{"formula": "4H-SiC", "sg": "P63mc", "case": "F on C's site next to interstitial O, 4H polytype, charge 0, spin 1/2, on the quasi-cubic site of C, about Cs symmetry", "xc": "hybrid DFT (HSE06)", "remark": "probably depends on the cell's size", "total carbon spin population [electrons]": 0.20, "total fluorine spin population [electrons]": 0.02, "total oxygen spin population [electrons]": 0.02, "total silicon spin population [electrons]": 0.76}